Within DFT (r2SCAN), CuPdO2 (Pmna) is found to have a volume of 11.6 Å³/atom.